Simulation summary

[transition-state theory on optB88-vdW//r2SCAN+rVV10] amorphous HfO2 with 6.7 F per nm², reaction MoO2Cl2 → MoO2Cl* + Cl*, 1.19 nm² cell, gas at 10 Pa (remark: r2SCAN+rVV10 missed its lab check on sticking probabilities; includes a rearrangement of the surface; one patch of a glass that a learned potential made; the slab has a lower form; with estimated vibrations): log10 of the rate constant of the reaction from the adsorbed state in s⁻¹ (250 °C) = 0.7
[transition-state theory on optB88-vdW//r2SCAN+rVV10] bare W(110), reaction [C4H9S]* + LaCp3 → C5H5* + [C4H9S]La(C5H5)2 (LaCp3 = tris(cyclopentadienyl)lanthanum) at a full inhibitor layer of butanethiol (bound by BuSH → C4H9S* + ½ H2; 6.1 per nm²), 1.48 nm² cell, gas at 10 Pa (remark: not checked against measurements; an inhibitor lifts off the surface, over an unknown barrier; from a constrained structure, not a true saddle; with estimated vibrations): log10 of the rate constant of the reaction from the adsorbed state in s⁻¹ (250 °C) = -64.9